Computed values

TcSiP (Cm, No. 8); PET-OMAD, Reuss's bound at 300 K (on a structure that the potential relaxed and DFT didn't); K_R (300 K, MLIP) 177 GPa
Ni3Pd3Ge2Si (P-62m); DFT (LDA); magnetization M 0.0 Bohr magnetons per atom
SiAsBr (P21/m); derived from perturbation theory for the dielectric response (r2SCAN); difference between the in-plane principal refractive indices 0.072
NaO₂H (P2₁, No. 4); DFT-HSE06; E_f -0.8 eV atom⁻¹
Hg₃Y (P6₃/mmc, No. 194); DFT-r2SCAN; hyperbolic window width ΔE 0.00 eV; chroma C* 6; L* 84; redness (a*) 3; b* value 5; minimum plasma energy over polarizations 5.11 eV
KNaP2O6 (P1); r2SCAN+rVV10; wavenumber of the lowest optical phonon at the Γ point 75 1/cm; highest optical phonon frequency for q → 0 including the nonanalytic term 1339 1/cm
CaTe₃ (Im-3m, No. 229); DFT-PBEsol; magnetization M 0.0 Bohr magnetons per atom
LiRb₂Sb (P6₃/mmc, No. 194); DFT-r2SCAN; atomic volume 38 A^3/atom